compound	symmetry	system	theory	remark	result
tetragonal GaAu3Te4	I-42m	-	MS1	-	average DOS within approximately ±0.2 eV of the Fermi level 0.532 states/eV per atom
Ti2VMoC4	C2/m	-	rMS-RPBEl	-	average DOS within approximately ±0.2 eV of the Fermi level 0.386 states/eV per atom
trigonal Pd2Ir7	P-31m	at the lattice parameters of Ir7Ni2	HSE	-	average DOS within approximately ±0.2 eV of the Fermi level 0.768 states/eV per atom
La2Ag3Pd	Pmm2	-	HSE	-	average DOS within approximately ±0.2 eV of the Fermi level 0.645 states/eV per atom
rhombohedral Cu3Co2Mo3	R32	at the lattice parameters of Mo3Rh2Cu3	MS1	-	average DOS within approximately ±0.2 eV of the Fermi level 0.664 states/eV per atom; near-E_F spin polarization -15.39 %; maximum local spin moment 1.475 μB
hexagonal Ga3Ag2Sr	P6/mmm	-	r²SCAN	-	average DOS within approximately ±0.2 eV of the Fermi level 0.264 states/eV per atom
tetragonal RuMn4Nb5	P4/mmm	ε_biax = +3% in the (001) plane	DFT-LDA	doubtful: the average over energy may be far from the value at the Fermi level itself, and can even change the other way	average DOS within approximately ±0.2 eV of the Fermi level 0.672 states/eV per atom
tetragonal W7Ta	P4/mmm	-	GGA-PBEsol	-	average DOS within approximately ±0.2 eV of the Fermi level 0.356 states/eV per atom
AgVS2	P63/mmc	-	GGA-PBEsol	-	average DOS within approximately ±0.2 eV of the Fermi level 0.471 states/eV per atom
cubic Ru2Si	Fm-3m	-	r²SCAN	-	average DOS within approximately ±0.2 eV of the Fermi level 1.054 states/eV per atom; Fermi-surface average of v_F 5.140 10⁵ m/s
AgCu4CoSn2	Pmm2	-1% biaxial strain in the (010) plane	GGA-PBEsol	doubtful	average DOS within approximately ±0.2 eV of the Fermi level 0.560 states/eV per atom; near-E_F spin polarization -19.94 %; maximum local spin moment 0.506 μB; strain energy 1.829 meV atom⁻¹
orthorhombic Ga2NiLu	Cmcm	-	r²SCAN	doubtful: the average over energy may be far from the value at the Fermi level itself, and can even change the other way	average DOS within approximately ±0.2 eV of the Fermi level 0.349 states/eV per atom
hexagonal SnTi4SiC2	P-6m2	-0.5% [11-20] uniaxial strain	r2SCAN+D3(BJ)-ATM	-	average DOS within approximately ±0.2 eV of the Fermi level 0.390 states/eV per atom; strain energy 0.294 meV atom⁻¹; uniaxial tensile stress (negative in compression) -1.324 GPa
B2 VRu	Pm-3m	at 16 GPa	HSE	-	average DOS within approximately ±0.2 eV of the Fermi level 1.109 states/eV per atom; Fermi-surface average of v_F 4.211 10⁵ m/s
Cr3Si-type PtV3	-	-	WC	-	average DOS within approximately ±0.2 eV of the Fermi level 1.464 states/eV per atom
Lu5Se4S	I4/mmm	-	AM05	-	average DOS within approximately ±0.2 eV of the Fermi level 0.369 states/eV per atom